Simulation summary

Formula & Symmetry & System & Method & Remark & Result \\
\hline
triclinic La$_6$Bi$_2$AsTe$_3$ & P$\bar{1}$ & lead at the bismuth position (PbBi), substituted fraction x = 1/6 & HISS & - & DOS near E$_F$ (about ±0.4 eV) 0.325 states/eV per atom \\
tetragonal CrP & I4$_1$md & (100) facet, 7.5 Å thick layer & DFT (PBEsol) & doubtful & electron work function 4.8 eV \\